homogeneous gas-phase protolytic reaction between InF3 and CH3OH producing In(CH3O)F2 and HF / collision-limit rate theory on ωB97M-V//ωB97X-D3(BJ) (remark: this method missed its lab check on rates; no saddle was found, and the real rate may be far lower) / upper limit to log₁₀ k at 100 °C (high-pressure limit, k in cm³ molecule⁻¹ s⁻¹): -12.8 / upper limit to log₁₀ k at 200 °C (high-pressure limit, k in cm³ molecule⁻¹ s⁻¹): -12.1 / upper limit to log₁₀ k at 300 °C (high-pressure limit, k in cm³ molecule⁻¹ s⁻¹): -11.6 / upper limit to log₁₀ k at 400 °C (high-pressure limit, k in cm³ molecule⁻¹ s⁻¹): -11.2
the gas-phase ligand exchange Ir(CH2CHCH2)(CO)3 + AlCl3 → IrCl(CO)3 + Al(CH2CHCH2)Cl2 / collision-limit rate theory on PBE0-D3(BJ)//ωB97X-D3(BJ) (remark: not checked against measurements; no saddle was found, and the real rate may be far lower; one step's saddle wasn't found in DFT) / upper limit to log₁₀ k at 100 °C (high-pressure limit, k in cm³ molecule⁻¹ s⁻¹): -19.0 / upper limit to log₁₀ k at 200 °C (high-pressure limit, k in cm³ molecule⁻¹ s⁻¹): -16.6 / upper limit to log₁₀ k at 300 °C (high-pressure limit, k in cm³ molecule⁻¹ s⁻¹): -15.1 / upper limit to log₁₀ k at 400 °C (high-pressure limit, k in cm³ molecule⁻¹ s⁻¹): -14.0
gas-phase reaction Si(CH3)3(N(CH3)2) + Si(O)(OSiH3)2 → Si(CH3)3(OSi(OSiH3)2(N(CH3)2)), second reactant: a molecular model of a silanone, which is an Si=O; surface modeled: silica / collision theory for hard spheres 5 Å across (remark: not checked against measurements; no saddle was found, and the real rate may be far lower) / upper limit to log₁₀ k at 100 °C (high-pressure limit, k in cm³ molecule⁻¹ s⁻¹): -9.6 / upper limit to log₁₀ k at 200 °C (high-pressure limit, k in cm³ molecule⁻¹ s⁻¹): -9.5 / upper limit to log₁₀ k at 300 °C (high-pressure limit, k in cm³ molecule⁻¹ s⁻¹): -9.5 / upper limit to log₁₀ k at 400 °C (high-pressure limit, k in cm³ molecule⁻¹ s⁻¹): -9.4
homogeneous gas-phase protolytic reaction between MoOCl3 and CH3OH producing MoO(CH3O)Cl2 and HCl / collision-limit rate theory on CCSD(T)//ωB97X-D3(BJ) (remark: the same calculation in ωB97M-V missed its lab check on rates; no saddle was found, and the real rate may be far lower) / upper limit to log₁₀ k at 100 °C (high-pressure limit, k in cm³ molecule⁻¹ s⁻¹): -10.3 / upper limit to log₁₀ k at 200 °C (high-pressure limit, k in cm³ molecule⁻¹ s⁻¹): -10.3 / upper limit to log₁₀ k at 300 °C (high-pressure limit, k in cm³ molecule⁻¹ s⁻¹): -10.3 / upper limit to log₁₀ k at 400 °C (high-pressure limit, k in cm³ molecule⁻¹ s⁻¹): -10.3
the gas-phase ligand exchange HfF4 + AlH3 → HfHF3 + AlH2F / collision-limit rate theory on PBE0-D3(BJ)//ωB97X-D3(BJ) (remark: not checked against measurements; no saddle was found, and the real rate may be far lower; the pair may be trapped as a complex) / upper limit to log₁₀ k at 100 °C (high-pressure limit, k in cm³ molecule⁻¹ s⁻¹): -12.2 / upper limit to log₁₀ k at 200 °C (high-pressure limit, k in cm³ molecule⁻¹ s⁻¹): -11.3 / upper limit to log₁₀ k at 300 °C (high-pressure limit, k in cm³ molecule⁻¹ s⁻¹): -10.7 / upper limit to log₁₀ k at 400 °C (high-pressure limit, k in cm³ molecule⁻¹ s⁻¹): -10.3
gas-phase abstraction reaction of Br atoms with SiH4 to give SiH3 and HBr / collision-limit rate theory on ωB97M-V//ωB97X-D3(BJ) (remark: no saddle was found, and the real rate may be far lower) / upper limit to log₁₀ k at 100 °C (high-pressure limit, k in cm³ molecule⁻¹ s⁻¹): -11.5 / upper limit to log₁₀ k at 200 °C (high-pressure limit, k in cm³ molecule⁻¹ s⁻¹): -10.6 / upper limit to log₁₀ k at 300 °C (high-pressure limit, k in cm³ molecule⁻¹ s⁻¹): -10.0 / upper limit to log₁₀ k at 400 °C (high-pressure limit, k in cm³ molecule⁻¹ s⁻¹): -9.7
gas-phase ligand exchange between AlCl3 and AlH3 to form AlHCl2 and AlH2Cl / collision theory for hard spheres 5 Å across (remark: not checked against measurements; no saddle was found, and the real rate may be far lower; the pair may be trapped as a complex) / upper limit to log₁₀ k at 100 °C (high-pressure limit, k in cm³ molecule⁻¹ s⁻¹): -9.4 / upper limit to log₁₀ k at 200 °C (high-pressure limit, k in cm³ molecule⁻¹ s⁻¹): -9.3 / upper limit to log₁₀ k at 300 °C (high-pressure limit, k in cm³ molecule⁻¹ s⁻¹): -9.3 / upper limit to log₁₀ k at 400 °C (high-pressure limit, k in cm³ molecule⁻¹ s⁻¹): -9.2
gas-phase reaction Si(CH3)3(N(CH3)2) + Si(O)(OSiH3)3 → Si(CH3)3(N(CH2)(CH3)) + Si(OH)(OSiH3)3, second reactant: a molecular model of a non-bridging oxygen, which is an Si-O radical; surface modeled: silica / collision theory for hard spheres 5 Å across (remark: not checked against measurements; no saddle was found, and the real rate may be far lower) / upper limit to log₁₀ k at 100 °C (high-pressure limit, k in cm³ molecule⁻¹ s⁻¹): -9.6 / upper limit to log₁₀ k at 200 °C (high-pressure limit, k in cm³ molecule⁻¹ s⁻¹): -9.5 / upper limit to log₁₀ k at 300 °C (high-pressure limit, k in cm³ molecule⁻¹ s⁻¹): -9.5 / upper limit to log₁₀ k at 400 °C (high-pressure limit, k in cm³ molecule⁻¹ s⁻¹): -9.5
the gas-phase ligand exchange InF3 + AlI3 → InF2I + AlFI2 / collision theory for hard spheres 5 Å across (remark: not checked against measurements; no saddle was found, and the real rate may be far lower; the pair may be trapped as a complex) / upper limit to log₁₀ k at 100 °C (high-pressure limit, k in cm³ molecule⁻¹ s⁻¹): -9.7 / upper limit to log₁₀ k at 200 °C (high-pressure limit, k in cm³ molecule⁻¹ s⁻¹): -9.6 / upper limit to log₁₀ k at 300 °C (high-pressure limit, k in cm³ molecule⁻¹ s⁻¹): -9.6 / upper limit to log₁₀ k at 400 °C (high-pressure limit, k in cm³ molecule⁻¹ s⁻¹): -9.6
gas-phase ligand exchange between YCl3 and Al(CH3)3 to form Y(CH3)Cl2 and Al(CH3)2Cl / collision-limit rate theory on PBE0-D3(BJ)//ωB97X-D3(BJ) (remark: not checked against measurements; no saddle was found, and the real rate may be far lower; the pair may be trapped as a complex) / upper limit to log₁₀ k at 100 °C (high-pressure limit, k in cm³ molecule⁻¹ s⁻¹): -16.9 / upper limit to log₁₀ k at 200 °C (high-pressure limit, k in cm³ molecule⁻¹ s⁻¹): -14.9 / upper limit to log₁₀ k at 300 °C (high-pressure limit, k in cm³ molecule⁻¹ s⁻¹): -13.7 / upper limit to log₁₀ k at 400 °C (high-pressure limit, k in cm³ molecule⁻¹ s⁻¹): -12.7
gas-phase ligand exchange between TiF4 and Al(CH3)2Cl to form TiClF3 and Al(CH3)2F / collision-limit rate theory on ωB97M-V//ωB97X-D3(BJ) (remark: not checked against measurements; no saddle was found, and the real rate may be far lower) / upper limit to log₁₀ k at 100 °C (high-pressure limit, k in cm³ molecule⁻¹ s⁻¹): -9.9 / upper limit to log₁₀ k at 200 °C (high-pressure limit, k in cm³ molecule⁻¹ s⁻¹): -9.8 / upper limit to log₁₀ k at 300 °C (high-pressure limit, k in cm³ molecule⁻¹ s⁻¹): -9.7 / upper limit to log₁₀ k at 400 °C (high-pressure limit, k in cm³ molecule⁻¹ s⁻¹): -9.6
ligand-exchange reaction Co(tmeda)Cl2(g) + BH3(g) → CoH(tmeda)Cl(g) + BH2Cl(g), tmeda: tetramethylethylenediamine / collision-limit rate theory on ωB97M-V//ωB97X-D3(BJ) (remark: not checked against measurements; no saddle was found, and the real rate may be far lower) / upper limit to log₁₀ k at 100 °C (high-pressure limit, k in cm³ molecule⁻¹ s⁻¹): -19.6 / upper limit to log₁₀ k at 200 °C (high-pressure limit, k in cm³ molecule⁻¹ s⁻¹): -17.1 / upper limit to log₁₀ k at 300 °C (high-pressure limit, k in cm³ molecule⁻¹ s⁻¹): -15.4 / upper limit to log₁₀ k at 400 °C (high-pressure limit, k in cm³ molecule⁻¹ s⁻¹): -14.2
the gas-phase ligand exchange ZrF4 + Zn(C2H5)2 → Zr(C2H5)F3 + Zn(C2H5)F / collision-limit rate theory on CCSD(T)//ωB97X-D3(BJ) (remark: not checked against measurements; no saddle was found, and the real rate may be far lower) / upper limit to log₁₀ k at 100 °C (high-pressure limit, k in cm³ molecule⁻¹ s⁻¹): -23.7 / upper limit to log₁₀ k at 200 °C (high-pressure limit, k in cm³ molecule⁻¹ s⁻¹): -20.5 / upper limit to log₁₀ k at 300 °C (high-pressure limit, k in cm³ molecule⁻¹ s⁻¹): -18.3 / upper limit to log₁₀ k at 400 °C (high-pressure limit, k in cm³ molecule⁻¹ s⁻¹): -16.8
gas-phase ligand exchange between TiF4 and BH3 to form TiHF3 and BH2F / collision-limit rate theory on PBE0-D3(BJ)//ωB97X-D3(BJ) (remark: not checked against measurements; no saddle was found, and the real rate may be far lower) / upper limit to log₁₀ k at 100 °C (high-pressure limit, k in cm³ molecule⁻¹ s⁻¹): -14.6 / upper limit to log₁₀ k at 200 °C (high-pressure limit, k in cm³ molecule⁻¹ s⁻¹): -13.1 / upper limit to log₁₀ k at 300 °C (high-pressure limit, k in cm³ molecule⁻¹ s⁻¹): -12.2 / upper limit to log₁₀ k at 400 °C (high-pressure limit, k in cm³ molecule⁻¹ s⁻¹): -11.5
gas-phase protolysis Co(tmeda)Cl2 + CH3OH → Co(tmeda)(CH3O)Cl + HCl, tmeda: tetramethylethylenediamine / collision-limit rate theory on r²SCAN-D4//ωB97X-D3(BJ) (remark: the same calculation in ωB97M-V missed its lab check on rates; no saddle was found, and the real rate may be far lower) / upper limit to log₁₀ k at 100 °C (high-pressure limit, k in cm³ molecule⁻¹ s⁻¹): -22.0 / upper limit to log₁₀ k at 200 °C (high-pressure limit, k in cm³ molecule⁻¹ s⁻¹): -19.4 / upper limit to log₁₀ k at 300 °C (high-pressure limit, k in cm³ molecule⁻¹ s⁻¹): -17.8 / upper limit to log₁₀ k at 400 °C (high-pressure limit, k in cm³ molecule⁻¹ s⁻¹): -16.6
the gas-phase ligand exchange ScCl3 + Zn(C2H5)2 → Sc(C2H5)Cl2 + Zn(C2H5)Cl / collision-limit rate theory on CCSD(T)//ωB97X-D3(BJ) (remark: not checked against measurements; no saddle was found, and the real rate may be far lower) / upper limit to log₁₀ k at 100 °C (high-pressure limit, k in cm³ molecule⁻¹ s⁻¹): -14.6 / upper limit to log₁₀ k at 200 °C (high-pressure limit, k in cm³ molecule⁻¹ s⁻¹): -13.3 / upper limit to log₁₀ k at 300 °C (high-pressure limit, k in cm³ molecule⁻¹ s⁻¹): -12.5 / upper limit to log₁₀ k at 400 °C (high-pressure limit, k in cm³ molecule⁻¹ s⁻¹): -12.0